First-principles data

InAl3N3Sb (Pm), keeping the InAl3N3As lattice by r²SCAN (remark: without LO-TO splitting) → highest zone-center phonon 784 cm-1
In5AsSb4 (Imm2) by GGA-PBEsol (remark: without LO-TO splitting) → highest zone-center phonon 205 cm-1
OsPdAs (F-43m) by HSE (remark: without LO-TO splitting) → highest zone-center phonon 246 cm-1
ScW5 (Cmmm) by GGA-PBEsol (remark: without LO-TO splitting) → highest zone-center phonon 299 cm-1
Ag3Ga (Pm-3m), +1.6% biaxial strain in the (111) plane, other dimensions held by HSE (remark: without LO-TO splitting) → highest zone-center phonon 143 cm-1
BiBr3 (C2/m) by LDA (remark: without LO-TO splitting) → highest zone-center phonon 182 cm-1
In2GaTeSe2 (P3m1) by r²SCAN+D3(BJ) (remark: without LO-TO splitting) → highest zone-center phonon 259 cm-1
Hf6NiPt (Pm-3) by PET-OMat-S (machine-learned potential) (remark: without LO-TO splitting) → highest zone-center phonon 206 cm-1